Calculated properties

Formula  Space group  Case  Method  Remark  Orbital contribution to the transverse MR ratio (3-axis avg., B·λ = 100 T·nm) [%]  Orbital contribution to the transverse MR ratio (3-axis avg., B·λ = 1000 T·nm) [%]  Longitudinal Lorentz-force magnetoresistance Δρ/ρ_0 (three-axis mean, B × mean free path = 100 T nm) [%]  Longitudinal Lorentz-force magnetoresistance Δρ/ρ_0 (three-axis mean, B × mean free path = 1000 T nm) [%]
La5Ni6In11  No. 65  geometry optimized at the r²SCAN level, axis convention c < a < b  r²SCAN + Boltzmann transport with a constant mean free path  not checked against measurements  3.1  74  1.4  27
Li2Pt  No. 191  after r2SCAN structural relaxation  LAK + Boltzmann transport with a constant mean free path  not checked against measurements; the lattice has imaginary phonons at 295 K in one or more functionals  0.34  18  0.15  7.6
δ′-Al3Li  -  after r2SCAN structural relaxation  r²SCAN + Boltzmann transport with a constant mean free path  not checked against measurements  0.66  26  0.22  7.2
BaPt2Ga2  P21/c  r2SCAN structure, axes b < c < a  LAK + Boltzmann transport with a constant mean free path  not checked against measurements  2.8  74  1.3  25
Li4RhH4  I4/m  r2SCAN structure  LAK + Boltzmann transport with a constant mean free path  not checked against measurements  0.25  11  0.14  6.0
Sc5Re2C7  No. 65  geometry optimized at the r²SCAN level, axis convention c < a < b  r²SCAN + Boltzmann transport with a constant mean free path  not checked against measurements  1.7  53  0.91  20
SrSn  No. 63  geometry optimized at the r²SCAN level, axis convention c < a < b  r²SCAN+SOC + Boltzmann transport with a constant mean free path  not checked against measurements  1.3  42  0.32  7.1
WC-type niobium nitride  No. 187  after r2SCAN structural relaxation  PBEsol + Boltzmann transport with a constant mean free path  not checked against measurements  0.82  57  0.024  1.0